DFT results

With r²SCAN, we obtain for ordered Mg0.75Cd0.25O (#221) a Voigt–Reuss–Hill shear modulus of 96.44 GPa, a Young's modulus (Voigt–Reuss–Hill average) of 241.1 GPa, a C11 of 269.9 GPa, a C12 of 106.4 GPa and a C44 of 107.7 GPa. Calculations on a two-dimensional (2D) nanosheet of Re2S2SeTe with r²SCAN (remark: doubtful) yield a WF of 3.85 eV.